r2SCAN meta-GGA run on ScBeAlC2 in P3m1 finished: shear elastic modulus = 158 GPa, E = 369 GPa
r2SCAN meta-GGA run on GdBiO3 in R-3 finished: shear elastic modulus = 36 GPa, E = 94 GPa